First-principles data

- Ni(iPr-dad)2 adsorbed on Ni/Si-terminated NiSi(111), iPr-dad: 1,4-diisopropyl-1,4-diazabutadiene: rev-vdW-DF2 shortest adsorbate-to-substrate C–Si bond distance 2.04 Å, shortest adsorbate-to-substrate N–Si bond distance 1.86 Å, maximum C–C bond distance in the adsorbate 1.54 Å, maximum Ni-N bond length within the adsorbate 2.12 Å, maximum C-N bond length within the adsorbate 1.52 Å
- SiC* on Si-terminated C54-TiSi₂(111): rev-vdW-DF2 shortest adsorbate-to-substrate C–Si bond distance 1.88 Å, shortest adsorbate-to-substrate C–Ti bond distance 2.26 Å, d_min(Si_ads-Si_surf) 2.49 Å, shortest adsorbate-to-substrate Si–Ti bond distance 2.79 Å, adsorbate C–Si bond length 1.90 Å
- cyclic fragment cyclo[CH₂CH₂CH₂CH₂CHCH] adsorbed on Si-terminated MoSi₂(112) in its tetragonal form: rev-vdW-DF2 shortest adsorbate-to-substrate C–Si bond distance 1.91 Å, maximum C–C bond distance in the adsorbate 1.54 Å